An O atom (bonded to 3 Ga; to 4 Ga without the defect; 2.19 Å from the defect) at an O vacancy (charge +2; the missing O was bonded to 3 Ga; nearest metals Ga at 2.1 Å, Ga at 2.4 Å, Ga at 3.0 Å, Ga at 3.2 Å and Ga at 3.5 Å) in amorphous Ga2O3 was studied in LAK on r²SCAN geometries (remark: such values missed their lab check; a learned potential made the glass; the structure isn't a minimum in HSE06; includes a lasting rearrangement of the glass), where its oxygen-17 quadrupolar coupling C_Q equals 6.61 MHz. An O atom (bonded to 2 In and 2 Zn; 2.93 Å from the defect) at interstitial H (charge -1; as a hydroxyl; nearest metals Zn at 2.3 Å, Zn at 2.3 Å, Zn at 2.6 Å, Zn at 2.7 Å and Zn at 2.9 Å) in amorphous In-Zn mixed oxide with a molar In-to-Zn ratio of 1:5 was studied in HSE06 on r²SCAN geometries (remark: such values missed their lab check; a learned potential made the glass; it may ionize in a larger cell; metals trap two of the electrons, and in HSE06 such forms are almost never as stable as charge +1), where its oxygen-17 quadrupolar coupling C_Q equals -2.10 MHz. An O atom (bonded to 2 In, 1 Ga and 1 Zn at 1.89 to 2.30 Å) in amorphous InGaZnO4 (defect-free, quenched sample 1) was studied in HSE06 on r²SCAN geometries (remark: such values missed their lab check; a learned potential made the glass), where its oxygen-17 quadrupolar coupling C_Q equals -2.86 MHz. Within HSE06 on r²SCAN geometries, an O atom (bonded to 1 In and 3 Zn; 3.60 Å from the defect) at interstitial H (charge +1; as a hydroxyl; nearest metals Zn at 2.5 Å, Zn at 2.6 Å, In at 2.6 Å, In at 2.6 Å and In at 2.8 Å) in amorphous In-Ga-Zn oxide (In:Ga:Zn = 5:1:6) (remark: such values missed their lab check; a learned potential made the glass) is found to have an oxygen-17 quadrupolar coupling C_Q of -2.90 MHz.